rev-vdW-DF2 predicts that HCl* dissociation into Cl* and H* on O-covered Mo(110) (10.7 O atoms nm⁻²) (slab cell with a surface area of 1.12 nm²) (remark: this method missed its lab check on clean surfaces' barriers; the layer has a lower arrangement that the search missed; any barrier to entering the layer is left out; the saddle is mainly another motion than the bond's breaking) has an E_a,app (from the gas-phase reactant) of -0.19 eV.
RPBE//rev-vdW-DF2 gives dissociation of adsorbed SiH3I into SiH3* and I* on Si-terminated NbSi2(10-12) (remark: it probably has a faster way to split) an E_a,app (from the gas-phase reactant) of 0.51 eV.
rev-vdW-DF2 predicts that N2(ads) → 2 N(ads) on Ir(111) covered with 3.9 NH nm⁻² (slab cell with a surface area of 1.03 nm²) (remark: this method missed its lab check on clean surfaces' barriers; the barrier may be far too high, as the path may not begin at the reactant's lowest pose; counts from the reactant's rearranged layer; the top may be too high, as its layer is in a higher form than the reactant's; the search may have missed a lower arrangement of the layer) has an E_a,app (from the gas-phase reactant) of 2.32 eV and a ΔE_TS relative to the clean surface (gas-phase reference for both) of 0.50 eV.
RPBE//rev-vdW-DF2 gives SiH3I(a) → SiH2I(a) + H(a) on the Si-terminated (112) face of the tetragonal polymorph of WSi2 (remark: DFT didn't follow the whole path) an E_a,app (from the gas-phase reactant) of 0.45 eV.
rev-vdW-DF2 predicts that AlH2(N(CH3)2)(a) → AlH(N(CH3)2)(a) + H(a) on IrAl (110) with Al/Ir termination (remark: this method missed its lab check) has an E_a,app (from the gas-phase reactant) of -3.53 eV.
RPBE//rev-vdW-DF2 gives the dissociation step *RhCl(CO)2 → *RhCl(CO) + *CO on B/Rh(111) with 23.8 B atoms per nm² already on the surface (slab cell with a surface area of 1.01 nm²) (remark: the layer has a lower arrangement that the search missed; the barrier may be too high, as the path starts above the reactants' lowest state; the surface itself rearranges; the layer rearranges into a lower form than its reference) an E_a,app (from the gas-phase reactant) of -2.21 eV and a ΔE_TS relative to the clean surface (gas-phase reference for both) of -0.54 eV.
optB88-vdW//rev-vdW-DF2 predicts that the reaction SiBr3I* → SiBr2I* + Br* on Si-terminated tetragonal MoSi2(112) (remark: the same calculation in rev-vdW-DF2 missed its lab check) has an E_a,app (from the gas-phase reactant) of -1.07 eV.
RPBE//rev-vdW-DF2 gives HCl* + * → Cl* + H* on Co(0001), with * a surface site (remark: the path may rise further; only an estimate, as no saddle converged) an E_a,app (from the gas-phase reactant) of 0.39 eV.
rev-vdW-DF2 gives the reaction AlH2Cl* → AlH2* + Cl* on Al-terminated γ-TiAl(110) (remark: this method missed its lab check) an E_a,app (from the gas-phase reactant) of -1.56 eV.
r2SCAN+rVV10//rev-vdW-DF2 gives the reaction NH3* → NH2* + H* on Ru(10-15) precovered with 8.9 O per nm² (1.35 nm² cell) (remark: the same calculation in rev-vdW-DF2 missed its lab check on clean surfaces' barriers; the barrier may be too high, as the path starts above the reactants' lowest state; the layer rearranges into a higher form than its reference, and a lower one may exist; the search may have missed a lower arrangement of the layer; any barrier to entering the layer is left out) an E_a,app (from the gas-phase reactant) of 0.32 eV.
optB88-vdW//rev-vdW-DF2 predicts that the reaction Al(C2H5)2I* → Al(C2H5)I* + C2H5* on Al/Sc-terminated Al3Sc(111) (remark: the same calculation in rev-vdW-DF2 missed its lab check) has an E_a,app (from the gas-phase reactant) of -1.33 eV.
optB88-vdW//rev-vdW-DF2 gives the reaction Al(acac)I2* → Al(acac)I* + I* on Al-terminated θ-CuAl2(001) (acac: acetylacetonate) (remark: the same calculation in rev-vdW-DF2 missed its lab check) an E_a,app (from the gas-phase reactant) of -2.37 eV.
r2SCAN+rVV10//rev-vdW-DF2 predicts that the TiSi(210) surface reaction SiCl2I2* → SiCl2I* + I* (Si-terminated slab, cell edges b < c < a) (remark: the same calculation in rev-vdW-DF2 missed its lab check; the barrier may be too low, as DFT didn't follow the whole path; it probably has a faster way to split) has an E_a,app (from the gas-phase reactant) of -1.89 eV.
optB88-vdW//rev-vdW-DF2 predicts that the reaction HCl* → Cl* + H* on Si-terminated C54-TiSi2(111) precovered with 10.3 Cl per nm² (slab cell with a surface area of 1.36 nm²) (remark: the same calculation in rev-vdW-DF2 missed its lab check on clean surfaces' barriers; the layer has a lower arrangement that the search missed; the surface itself rearranges; counts from the reactant's rearranged layer; may include a further rebuilding of the surface; the saddle is mainly another motion than the bond's breaking) has an E_a,app (from the gas-phase reactant) of 0.46 eV and a ΔE_TS relative to the clean surface (gas-phase reference for both) of 0.61 eV.
RPBE//rev-vdW-DF2 gives dissociation of adsorbed SiBrCl3 into SiCl3* and Br* on Si-terminated Mo5Si3(110) (remark: DFT didn't follow the whole path) an E_a,app (from the gas-phase reactant) of 1.02 eV.
rev-vdW-DF2 gives the conversion of the SiI3OC(CH3)(CHC(CH3)(O)) adsorbate to acetylacetonate and SiI3 adspecies at the Si-terminated (111) face of CoSi2 (acac: acetylacetonate) (remark: this method missed its lab check; only an estimate, as no saddle converged) an E_a,app (from the gas-phase reactant) of -0.80 eV.
optB88-vdW//rev-vdW-DF2 gives the reaction NiCp2* → Ni(cyclo[CCHCHCHCH])(Cp)* + H* on Ni/Si-terminated NiSi(111) precovered with 1.3 (Cp) per nm² (slab cell with a surface area of 1.54 nm²) (remark: the same calculation in rev-vdW-DF2 missed its lab check on clean surfaces' barriers; any barrier to entering the layer is left out) an E_a,app (from the gas-phase reactant) of -0.84 eV.
rev-vdW-DF2 gives the bond cleavage step SiI3N(C(CH3)(NCH3))(CH3)* → SiI2N(C(CH3)(NCH3))(CH3)* + I* on the Si termination of IrSi(011) in the b < a < c setting (remark: this method missed its lab check) an E_a,app (from the gas-phase reactant) of -1.46 eV.
RPBE//rev-vdW-DF2 predicts that the reaction Al(EtCp)I2* → Al(EtCp)I* + I* on Al/Co-terminated CoAl(110) (remark: the barrier may be far too high, as the path may not begin at the reactant's lowest pose) has an E_a,app (from the gas-phase reactant) of -0.82 eV.
RPBE//rev-vdW-DF2 gives the loss of one H atom from adsorbed H2O2 to the W(110) surface, leaving OOH* and H* (remark: probably too high; only an estimate, as no saddle converged; a reactant or product has no intact minimum) an E_a,app (from the gas-phase reactant) of -0.76 eV.
RPBE//rev-vdW-DF2 gives the reaction SiH3OC(CH3)(CHC(CH3)(O))* → SiH2OC(CH3)(CHC(CH3)(O))* + H* on Ru/Si-terminated CsCl-type RuSi(110) (remark: it probably has a faster way to split) an E_a,app (from the gas-phase reactant) of 0.05 eV.
RPBE//rev-vdW-DF2 gives the reaction Ni(CH2CHCH2)(Cp)* → Ni(CH2CHCH2)* + (Cp)* on Al/Ni-terminated NiAl(110) precovered with 2.1 CH2CHCH2 per nm² (slab cell with a surface area of 0.94 nm²) (remark: a lower path may have been missed; DFT didn't follow the whole path) an E_a,app (from the gas-phase reactant) of 1.88 eV.
RPBE//rev-vdW-DF2 predicts that dissociation of adsorbed SiF3N(CH3)2 into SiF2N(CH3)2* and F* on Si-terminated TaSi2(10-12) (remark: DFT didn't follow the whole path) has an E_a,app (from the gas-phase reactant) of 1.26 eV.